crystal, symmetry, method, calculated E_g [eV]
tetragonal MnLiAs, "P4/nmm, tetragonal", HSE, 1.38
K6MgSi8, Pa-3, HSE, 2.58
CuAlGeS4, Imma, HSE06 with spin-orbit coupling, 0.98
cubic BeCuAs, "F-43m, cubic", HSE, 1.09